First-principles data

r2SCANh run on orthorhombic MgTe2O5 (Pbcn) finished: magnetic moment per atom = 0.00 μ_B/atom
r²SCAN run on Gd2Ti2O7 (Fd-3m) finished: magnetic moment per atom = 0.00 μ_B/atom
r2SCAN+U run on tetragonal silver magnesium oxide Ag2MgO4 (I41/amd) finished: magnetic moment per atom = 0.00 μ_B/atom
r2SCAN+rVV10 run on trigonal bismuth tin telluride Bi2Sn2Te5 (P-3m1) finished: magnetic moment per atom = 0.00 μ_B/atom
r²SCAN run on MnFe14Al (Cmmm) finished: magnetic moment per atom = 2.46 μ_B/atom
r2SCANh run on Li4Ta3NbO12 (R3) finished: magnetic moment per atom = 0.00 μ_B/atom
r²SCAN run on cubic Mn-Cu compound MnCu3 (Pm-3m) finished: magnetic moment per atom = 0.00 μ_B/atom
HSE06+D3 run on Mg3N2 (Ia-3) finished: magnetic moment per atom = 0.00 μ_B/atom
r²SCAN run on ZnBeGe2N4 (I-4) finished: magnetic moment per atom = 0.00 μ_B/atom
r2SCAN+rVV10 run on NaTl3Te2 (C2/m) finished: magnetic moment per atom = 0.00 μ_B/atom
r2SCAN+U run on monoclinic Zn2CoSiO5 (C2/m) finished: magnetic moment per atom = 0.00 μ_B/atom
r2SCANh run on tetragonal MgHgGe2P4 (I-4) finished: magnetic moment per atom = 0.00 μ_B/atom
r²SCAN run on trigonal yttrium hafnium nitride YHf2N3 (P-3m1) finished: magnetic moment per atom = 0.00 μ_B/atom
r²SCAN run on tetragonal barium zirconium oxide BaZrO3 (I4/mcm) finished: magnetic moment per atom = 0.00 μ_B/atom
r²SCAN run on tetragonal Nb-Mo compound NbMo7 (P4/mmm) finished: magnetic moment per atom = 0.00 μ_B/atom
HSE run on trigonal strontium niobium oxide Sr5Nb4O15 (P-3c1) finished: magnetic moment per atom = 0.00 μ_B/atom
r²SCAN run on hexagonal Ca-Ru-Ga compound Ca2RuGa3 (P63/mmc) finished: magnetic moment per atom = 0.00 μ_B/atom
r²SCAN run on A-site-ordered perovskite CaCu3Ti4O12 finished: magnetic moment per atom = 0.00 μ_B/atom
r²SCAN run on VFe6Ge (R3m) finished: magnetic moment per atom = 1.72 μ_B/atom
r²SCAN run on orthorhombic Li-Cd-In compound Li3Cd2In3 (Immm) finished: magnetic moment per atom = 0.00 μ_B/atom
r²SCAN run on TaNb4Se2S2 (C2/m) finished: magnetic moment per atom = 0.00 μ_B/atom
r²SCAN run on YAgIn2 (Cmcm) finished: magnetic moment per atom = 0.00 μ_B/atom
r²SCAN run on monoclinic hafnium zirconium nitride Hf3ZrN (Cm) finished: magnetic moment per atom = 0.00 μ_B/atom
r²SCAN run on cubic Zn4B6O12Se (I-43m) finished: magnetic moment per atom = 0.00 μ_B/atom